Computed values

| Compound | Method | ΦBn [eV] |
|---|---|---|
| Ca(001) on LaScO3(100) (orthorhombic perovskite structure) | r2SCAN+rVV10 with HSE06 band edges | 1.16 |